{"formula": "Hf3ZrPd4Ge4", "sg": "Cm", "case": "+1% uniaxial strain along [100]", "xc": "PET-OMat-S (machine-learned potential)", "average volume per atom [Å³/atom]": 17.8}